First-principles data

With r2SCAN+SOC, we obtain for LaRh6Se8 (R-3) a DOS within ~0.4 eV of E<sub>F</sub> of 0.426 states/eV per atom.